In₇Sn₂Bi₃ (P2/m); r2SCAN+rVV10; plasma frequency 5.88 eV; rms Fermi velocity 9.01 ×10⁵ m/s; resistivity times mean free path 13.7 ×10⁻¹⁶ Ω m²; lowest plasma frequency 5.37 eV; highest plasma frequency 6.39 eV; resistivity times mean free path along best axis 12.1 ×10⁻¹⁶ Ω m²
FePd₆Bi (Fm3̄m); DFT-r2SCAN; plasma frequency 1.81 eV; rms Fermi velocity 3.55 ×10⁵ m/s; resistivity times mean free path 56.2 ×10⁻¹⁶ Ω m²
Y₅GeAs₄ (I4/m); DFT-r2SCAN; plasma frequency 2.82 eV; rms Fermi velocity 4.48 ×10⁵ m/s; resistivity times mean free path 31.0 ×10⁻¹⁶ Ω m²; lowest plasma frequency 2.58 eV; highest plasma frequency 3.26 eV; resistivity times mean free path along best axis 22.8 ×10⁻¹⁶ Ω m²
MnCu7 (Fm-3m); DFT-r2SCAN; plasma frequency 5.50 eV; rms Fermi velocity 6.55 ×10⁵ m/s; resistivity times mean free path 11.3 ×10⁻¹⁶ Ω m²